{"compound": "RuPbPAs", "space_group": "P3m1, #156", "method": "PBEsol", "volume [Å³/atom]": 23.0}
{"compound": "titanium platinum nickel silicide TiPtNi2Si4", "space_group": "Pm, #6", "method": "PBEsol", "volume [Å³/atom]": 13.9}
{"compound": "SnSi3O8", "space_group": "C2/m", "system": "-2% uniaxial strain along [010]", "method": "PET-MAD-S 1.6 (machine-learned potential)", "volume [Å³/atom]": 8.7}
{"compound": "titanium vanadium niobium oxide TiV2NbO8", "space_group": "Pm, #6", "method": "PBEsol", "volume [Å³/atom]": 16.8}